Simulation summary

Within r2SCAN+rVV10, a surface Hf atom (bonded to 6 O, and to O of the adsorbate; 1.8 Å below the adsorbate-free surface's top heavy atom) beside the adsorbed product of the step O-MoF5* + H2O → O-MoF4(OH)* + HF (earlier: MoF6 binds at O-H and loses F as HF) on hydroxylated monoclinic HfO2(-111), with 2.3 terminal OH and 2.3 bridging OH per nm² (coverage 0.76 per nm²) (remark: the product may have lower forms) is found to have a shortest bond length Hf-O of 2.04 Å, a longest bond length Hf-O of 2.28 Å and a bond length Hf-O (to the adsorbate) of 2.26 Å.